Computed values

DD-RSH-CAM run on LiNbO3-type lithium metatantalate, Cu substitutional on Ta (Cu_{Ta}) (remark: this method missed its lab check on levels) finished: emission width at 300 K (electron capture at charge -2) = 0.83 eV
HSE run on Al7 B1 N8 in Cm, C at an interstitial site (C_{i}), alloy with ordered site occupancies (remark: a lower state may be missing; a charge may not be stable; this method missed its lab check on levels) finished: emission width at 300 K (electron capture at charge +2) = 0.93 eV